Task: estimate the r2SCAN on HSE06 geometries result for Au on Si's site next to interstitial C in diamond cubic Si (space group Fd-3m) (charge 0, spin 3/2, about Cs symmetry) (remark: a state with opposed spins is lower; the ground state is unsure).
Answer: spin population summed over all Au atoms 0.28 electrons, spin population summed over all C atoms 0.58 electrons and spin population summed over all Si atoms 2.14 electrons